{"compound": "amorphous 2:3:1 indium-gallium-zinc oxide", "system": "In atom (with a share of the trapped electrons; neighbours O at 2.13, 2.20, 2.21 and 2.32 Å; nearest metal Ga at 2.70 Å; 2.87 Å from the defect) at interstitial H (charge -1; as a hydroxyl; nearest metals Zn at 2.5 Å, Ga at 2.6 Å, In at 2.8 Å, In at 2.9 Å and In at 3.0 Å)", "method": "DFT (r2SCAN)", "remark": "such values missed their lab check, which had only other elements; a learned potential made the glass; metals trap two of the electrons, and in HSE06 such forms are almost never as stable as charge +1; includes a lasting rearrangement of the glass", "quadrupole coupling C_Q of ¹¹⁵In [MHz]": -224, "field-gradient asymmetry η": 0.05}
{"compound": "gas-phase ion-pair formation e⁻ + InMe(tBu) → InMe⁻ + tBu⁺ + e⁻", "method": "r2SCAN-D4//ωB97X-D3(BJ)", "remark": "not checked against measurements", "thermochemical threshold energy at 0 K [eV]": 7.08}